r2SCAN gives Nb-doped Σ5 (001) twist grain boundary in bcc Mo (one solute atom per 0.99 nm²) (remark: not checked against measurements) an energy change on moving the solute from a substitutional site in bulk Mo to the free-surface site where cleavage leaves it of -0.13 eV.